orthorhombic Li2O4S (space group Cmcm, No. 63), Vac_Li^0 (4-fold site), 42-atom simulation cell, with respect to the elemental phases; MACE-MPA-0 (machine-learned potential); formation energy E_f 3.92 eV
orthorhombic YZn6Zr5 (space group Immm, No. 71), Vac_Zr^0 (site 1 of 3), 24-atom simulation cell, with respect to the elemental phases; r²SCAN; formation energy E_f 2.06 eV
Ti2ZnSn (space group P4/mmm), neutral Sn vacancy, 32-atom cell, from the pure elements; HSE (remark: doubtful: it includes the strain energy of another functional's geometry); formation energy E_f 3.55 eV
orthorhombic CuPd14Pt (space group Amm2, No. 38), O_i^0, 48-atom simulation cell, with respect to the elemental phases; r²SCAN; formation energy E_f 0.82 eV
orthorhombic In4NP3 (space group Pmm2, No. 25), P_In^0 (next to 1 N), 32-atom simulation cell, with respect to the elemental phases; GGA-PBEsol; formation energy E_f 1.28 eV
TiNbMo2 (space group F-43m), neutral Nb-on-Ti antisite, 32-atom cell, from the pure elements; r2SCAN+SOC; formation energy E_f -0.16 eV
monoclinic Ru5Ta (space group C2/c, No. 15), Ru_Ta^0, Ru-rich limit, 36-atom supercell; AM05 (remark: doubtful: it includes the strain energy of another functional's geometry); formation energy E_f 0.65 eV
rhombohedral BiInSe2 (space group R3m, No. 160), Bi_i^0, 28-atom simulation cell, with respect to the elemental phases; GGA-PBEsol; formation energy E_f 1.20 eV
tetragonal AlPt9Ta2 (space group P4/mmm, No. 123), C_i^0, 24-atom simulation cell, with respect to the elemental phases; SCAN (remark: doubtful: it includes the strain energy of another functional's geometry); formation energy E_f 2.35 eV
trigonal Hf2PtS6 (space group P-3m1, No. 164), Vac_Pt^0, 36-atom simulation cell, with respect to the elemental phases; GGA-PBEsol (remark: doubtful: it includes the strain energy of another functional's geometry); formation energy E_f 4.02 eV
tetragonal MnRh5Se8 (space group I-4m2, No. 119), H_i^0, 28-atom simulation cell, with respect to the elemental phases; PET-OMat-S (machine-learned potential); formation energy E_f -0.12 eV
SnGe7Se7Te (space group Pmm2), neutral Sn-on-Ge antisite (site 4 of 5), 32-atom cell, from the pure elements; GGA-PBEsol; formation energy E_f -0.03 eV